Crystal  Case  Method  Remark  Bader effective charge of the Nb being attacked [e]  Leaving O Bader charge [e]  QTAIM charge of the molecule's S atom [e]  net atomic charge of the transferred H from Bader analysis [e]
Nb2O5 (amorphous)  reaction Nb-O + H2S → Nb-SH + H-O of one molecule with one Nb-O bond, product structure from scission of a representative 1.86 Å bond in a 145° Nb–O–Nb bridge, target Nb originally bound to 6 O, departing O to 2 Nb  r²SCAN+rVV10  a learned potential made the glass; other bonds change too; the molecule splits at another bond first  2.70  -1.28  -0.40  0.64